3C-SiC [F-43m], Al on Si's site next to B on C's site, in its lowest form at each charge / HSE06 (remark: not checked against measurements) / formation energy change ΔE_form of the defect in charge state 0 for a -1.5% hydrostatic change in cell volume: 181 meV / formation energy change ΔE_form of the defect in charge state 0 for a +1.5% hydrostatic change in cell volume: -181 meV / E_f(ε) − E_f(0) for charge state q = 0, biaxial strain ε = -2% in the (001) plane, most favorable orientation: 238 meV / E_f(ε) − E_f(0) for charge state q = 0, biaxial strain ε = +2% in the (001) plane, most favorable orientation: -372 meV / formation energy at -1% strain under [110] uniaxial stress relative to the unstrained crystal, charge state 0, energetically most favourable orientation: 20 meV / formation energy at +1% strain under [110] uniaxial stress relative to the unstrained crystal, charge state 0, energetically most favourable orientation: -130 meV
rhombohedral perovskite LaAlO3, Hf_Al–Vac_La pair, lowest-energy configuration for each charge state / HSE06 (remark: rough, as the host's stress is far from linear; not checked against measurements) / ΔEf (q = -2, EF = E_VBM) at a hydrostatic volume change ΔV/V0 = -1.5%: 263 meV / ΔEf (q = -2, EF = E_VBM) at a hydrostatic volume change ΔV/V0 = +1.5%: -254 meV / strain-induced shift in formation energy under +2% in-plane biaxial strain on (001), q = -2, EF = E_VBM: -627 meV / E_form(ε = -1%) − E_form(ε = 0), uniaxial σ ∥ [100], q = -2, EF = EV, lowest-energy orientation: -140 meV / E_form(ε = +1%) − E_form(ε = 0), uniaxial σ ∥ [100], q = -2, EF = EV, lowest-energy orientation: -158 meV
monoclinic Ga2O3, Fe_Ga–Zn_Ga pair, lowest-energy configuration for each charge state / HSE06 (remark: the supercell may bias an open shell's anisotropy; not checked against measurements) / ΔEf (q = -1, EF = E_VBM) at a hydrostatic volume change ΔV/V0 = -1.5%: 82 meV / ΔEf (q = -1, EF = E_VBM) at a hydrostatic volume change ΔV/V0 = +1.5%: -82 meV / strain-induced shift in formation energy under -2% in-plane biaxial strain on (001), q = -1, EF = E_VBM: 141 meV / strain-induced shift in formation energy under +2% in-plane biaxial strain on (001), q = -1, EF = E_VBM: -264 meV / formation energy change ΔE_form at the VBM for defect charge -1 (uniaxial stress ∥ [100], -1% strain): 21 meV / formation energy change ΔE_form at the VBM for defect charge -1 (uniaxial stress ∥ [100], +1% strain): -23 meV
cubic Y2O3, Ge_Y–H_i pair, lowest-energy configuration for each charge state / HSE06 (remark: the pair may not be bound; not checked against measurements) / ΔEf (q = -2, EF = E_VBM) at a hydrostatic volume change ΔV/V0 = -1.5%: 150 meV / ΔEf (q = -2, EF = E_VBM) at a hydrostatic volume change ΔV/V0 = +1.5%: -155 meV / strain-induced change in formation energy of the defect in charge state -2 with the Fermi level at the valence band maximum, most favourable orientation, (001) biaxial strain of -2%: 101 meV / strain-induced change in formation energy of the defect in charge state -2 with the Fermi level at the valence band maximum, most favourable orientation, (001) biaxial strain of +2%: -383 meV / E_form(ε = -1%) − E_form(ε = 0), uniaxial σ ∥ [110], q = -2, EF = EV, lowest-energy orientation: -21 meV / E_form(ε = +1%) − E_form(ε = 0), uniaxial σ ∥ [110], q = -2, EF = EV, lowest-energy orientation: -94 meV
rutile SnO2 [P42/mnm], Ga on Sn's site next to Nb on Sn's site, in its lowest form at each charge / HSE06 (remark: not checked against measurements) / formation energy change ΔE_form of the defect in charge state 0 for a -1.5% hydrostatic change in cell volume: -130 meV / formation energy change ΔE_form of the defect in charge state 0 for a +1.5% hydrostatic change in cell volume: 122 meV / formation enthalpy change of the defect in charge state 0 with -2% equibiaxial strain in the (001) plane: -168 meV / formation enthalpy change of the defect in charge state 0 with +2% equibiaxial strain in the (001) plane: 118 meV / change in defect formation energy at -1% strain under uniaxial stress along [100], charge state 0: -15 meV / change in defect formation energy at +1% strain under uniaxial stress along [100], charge state 0: 15 meV
α-Al2O3 [R-3c], Ge on Al's site next to interstitial O, in its lowest form at each charge / HSE06 (remark: the pair may not be bound; not checked against measurements) / ΔEf (q = +1, EF = E_VBM) at a hydrostatic volume change ΔV/V0 = -1.5%: 234 meV / ΔEf (q = +1, EF = E_VBM) at a hydrostatic volume change ΔV/V0 = +1.5%: -226 meV / strain-induced shift in formation energy under +2% in-plane biaxial strain on (001), q = +1, EF = E_VBM: -374 meV / E_form(ε = -1%) − E_form(ε = 0), uniaxial σ ∥ [100], q = +1, EF = EV, lowest-energy orientation: 68 meV / E_form(ε = +1%) − E_form(ε = 0), uniaxial σ ∥ [100], q = +1, EF = EV, lowest-energy orientation: -87 meV
baddeleyite (ZrO2), Nb_Zr–Vac_Zr pair, lowest-energy configuration for each charge state / HSE06 (remark: not checked against measurements) / ΔEf (q = -3, EF = E_VBM) at a hydrostatic volume change ΔV/V0 = -1.5%: 61 meV / ΔEf (q = -3, EF = E_VBM) at a hydrostatic volume change ΔV/V0 = +1.5%: -36 meV / strain-induced shift in formation energy under -2% in-plane biaxial strain on (001), q = -3, EF = E_VBM: 369 meV / strain-induced shift in formation energy under +2% in-plane biaxial strain on (001), q = -3, EF = E_VBM: -375 meV / formation energy change ΔE_form at the VBM for defect charge -3 (uniaxial stress ∥ [100], -1% strain): 130 meV / formation energy change ΔE_form at the VBM for defect charge -3 (uniaxial stress ∥ [100], +1% strain): -138 meV
Ge, N_Ge–S_Ge pair, lowest-energy configuration for each charge state / HSE06 / ΔEf (q = +1, EF = E_VBM) at a hydrostatic volume change ΔV/V0 = -1.5%: -136 meV / ΔEf (q = +1, EF = E_VBM) at a hydrostatic volume change ΔV/V0 = +1.5%: 127 meV / strain-induced change in formation energy of the defect in charge state +1 with the Fermi level at the valence band maximum, most favourable orientation, (001) biaxial strain of -2%: -168 meV / strain-induced change in formation energy of the defect in charge state +1 with the Fermi level at the valence band maximum, most favourable orientation, (001) biaxial strain of +2%: 370 meV / E_form(ε = -1%) − E_form(ε = 0), uniaxial σ ∥ [110], q = +1, EF = EV, lowest-energy orientation: -72 meV / E_form(ε = +1%) − E_form(ε = 0), uniaxial σ ∥ [110], q = +1, EF = EV, lowest-energy orientation: 16 meV
Ga1 N1, Ge_Ga–N_i pair, lowest-energy configuration for each charge state / HSE06 (remark: not checked against measurements) / ΔEf (q = +1, EF = E_VBM) at a hydrostatic volume change ΔV/V0 = -1.5%: 214 meV / ΔEf (q = +1, EF = E_VBM) at a hydrostatic volume change ΔV/V0 = +1.5%: -206 meV / strain-induced shift in formation energy under -2% in-plane biaxial strain on (001), q = +1, EF = E_VBM: 461 meV / strain-induced shift in formation energy under +2% in-plane biaxial strain on (001), q = +1, EF = E_VBM: -327 meV / E_form(ε = -1%) − E_form(ε = 0), uniaxial σ ∥ [100], q = +1, EF = EV, lowest-energy orientation: 59 meV / E_form(ε = +1%) − E_form(ε = 0), uniaxial σ ∥ [100], q = +1, EF = EV, lowest-energy orientation: -101 meV
Al1 N1, Si_Al–Ti_Al pair, lowest-energy configuration for each charge state / HSE06 (remark: not checked against measurements) / formation energy change ΔE_form of the defect in charge state 0 for a -1.5% hydrostatic change in cell volume: 65 meV / formation energy change ΔE_form of the defect in charge state 0 for a +1.5% hydrostatic change in cell volume: -66 meV / formation enthalpy change of the defect in charge state 0 with -2% equibiaxial strain in the (001) plane: 278 meV / formation enthalpy change of the defect in charge state 0 with +2% equibiaxial strain in the (001) plane: -281 meV / formation energy at -1% strain under [100] uniaxial stress relative to the unstrained crystal, charge state 0, energetically most favourable orientation: 36 meV / formation energy at +1% strain under [100] uniaxial stress relative to the unstrained crystal, charge state 0, energetically most favourable orientation: -72 meV
diamond cubic Si [Fd-3m], Zn on Si's site next to interstitial Cr, in its lowest form at each charge / HSE06 / ΔEf (q = -1, EF = E_VBM) at a hydrostatic volume change ΔV/V0 = -1.5%: 90 meV / ΔEf (q = -1, EF = E_VBM) at a hydrostatic volume change ΔV/V0 = +1.5%: -90 meV / strain-induced change in formation energy of the defect in charge state -1 with the Fermi level at the valence band maximum, most favourable orientation, (001) biaxial strain of -2%: 42 meV / strain-induced change in formation energy of the defect in charge state -1 with the Fermi level at the valence band maximum, most favourable orientation, (001) biaxial strain of +2%: -330 meV / E_form(ε = -1%) − E_form(ε = 0), uniaxial σ ∥ [110], q = -1, EF = EV, lowest-energy orientation: -47 meV / E_form(ε = +1%) − E_form(ε = 0), uniaxial σ ∥ [110], q = -1, EF = EV, lowest-energy orientation: -82 meV
hafnon (HfSiO4), Si_Hf–Vac_O pair, lowest-energy configuration for each charge state / HSE06 (remark: the supercell may bias an open shell's anisotropy; not checked against measurements) / ΔEf (q = -1, EF = E_VBM) at a hydrostatic volume change ΔV/V0 = -1.5%: -42 meV / ΔEf (q = -1, EF = E_VBM) at a hydrostatic volume change ΔV/V0 = +1.5%: -16 meV / E_form(ε = -1%) − E_form(ε = 0), uniaxial σ ∥ [100], q = -1, EF = EV, lowest-energy orientation: -76 meV / E_form(ε = +1%) − E_form(ε = 0), uniaxial σ ∥ [100], q = -1, EF = EV, lowest-energy orientation: -37 meV
cubic Sc2O3, Al_Sc–N_O pair, lowest-energy configuration for each charge state / HSE06 (remark: the pair may not be bound; not checked against measurements) / ΔEf (q = -1, EF = E_VBM) at a hydrostatic volume change ΔV/V0 = -1.5%: -83 meV / ΔEf (q = -1, EF = E_VBM) at a hydrostatic volume change ΔV/V0 = +1.5%: 76 meV / strain-induced change in formation energy of the defect in charge state -1 with the Fermi level at the valence band maximum, most favourable orientation, (001) biaxial strain of -2%: -204 meV / strain-induced change in formation energy of the defect in charge state -1 with the Fermi level at the valence band maximum, most favourable orientation, (001) biaxial strain of +2%: 9 meV / E_form(ε = -1%) − E_form(ε = 0), uniaxial σ ∥ [110], q = -1, EF = EV, lowest-energy orientation: -55 meV / E_form(ε = +1%) − E_form(ε = 0), uniaxial σ ∥ [110], q = -1, EF = EV, lowest-energy orientation: -14 meV
Ga1 P1, Ru_Ga, lowest-energy configuration for each charge state / HSE06 (remark: the spin is unsure; not checked against measurements) / ΔEf (q = -1, EF = E_VBM) at a hydrostatic volume change ΔV/V0 = -1.5%: -30 meV / ΔEf (q = -1, EF = E_VBM) at a hydrostatic volume change ΔV/V0 = +1.5%: 28 meV / strain-induced change in formation energy of the defect in charge state -1 with the Fermi level at the valence band maximum, most favourable orientation, (001) biaxial strain of -2%: -184 meV / strain-induced change in formation energy of the defect in charge state -1 with the Fermi level at the valence band maximum, most favourable orientation, (001) biaxial strain of +2%: -230 meV / E_form(ε = -1%) − E_form(ε = 0), uniaxial σ ∥ [110], q = -1, EF = EV, lowest-energy orientation: -107 meV / E_form(ε = +1%) − E_form(ε = 0), uniaxial σ ∥ [110], q = -1, EF = EV, lowest-energy orientation: -47 meV
alpha-quartz SiO2 [P3_221, no. 154], Ga_Si–P_Si pair, lowest-energy configuration for each charge state / HSE06 (remark: not checked against measurements) / formation energy change ΔE_form of the defect in charge state 0 for a -1.5% hydrostatic change in cell volume: 2 meV / formation energy change ΔE_form of the defect in charge state 0 for a +1.5% hydrostatic change in cell volume: 1 meV / formation enthalpy change of the defect in charge state 0 with -2% equibiaxial strain in the (001) plane: 9 meV / formation enthalpy change of the defect in charge state 0 with +2% equibiaxial strain in the (001) plane: -1 meV / formation energy at -1% strain under [100] uniaxial stress relative to the unstrained crystal, charge state 0, energetically most favourable orientation: -26 meV / formation energy at +1% strain under [100] uniaxial stress relative to the unstrained crystal, charge state 0, energetically most favourable orientation: -25 meV
polar orthorhombic HfO2 [Pca2_1, no. 29], Ta_Hf–H_i pair, lowest-energy configuration for each charge state / HSE06 (remark: the pair may not be bound; not checked against measurements) / ΔEf (q = +2, EF = E_VBM) at a hydrostatic volume change ΔV/V0 = -1.5%: -31 meV / ΔEf (q = +2, EF = E_VBM) at a hydrostatic volume change ΔV/V0 = +1.5%: 12 meV / strain-induced shift in formation energy under -2% in-plane biaxial strain on (001), q = +2, EF = E_VBM: -18 meV / strain-induced shift in formation energy under +2% in-plane biaxial strain on (001), q = +2, EF = E_VBM: -32 meV / formation energy change ΔE_form at the VBM for defect charge +2 (uniaxial stress ∥ [100], -1% strain): 45 meV / formation energy change ΔE_form at the VBM for defect charge +2 (uniaxial stress ∥ [100], +1% strain): -50 meV